Computed values

SnTiPtSe6 in R3 was studied in rev-vdW-DF2 (remark: doubtful: the cell and its end members may not have kept one structure), where its energy of mixing from SnPt2Se6 and SnTi2Se6 in the R-3 structure equals 45.83 meV/atom.